With r2SCAN meta-GGA, we obtain for RhIrPt6 (space group P4/mmm) a heat of formation of 0.04 eV/atom.

With r2SCAN meta-GGA, we obtain for ZnPd4CaSb2 (space group R-3m) a heat of formation of -0.60 eV/atom.

Calculations on PtPdTi2 (space group Cmmm) with r2SCAN meta-GGA yield a heat of formation of -0.78 eV/atom.

With r2SCAN meta-GGA, we obtain for Ag2MgBa (space group Pmmn) a heat of formation of -0.22 eV/atom.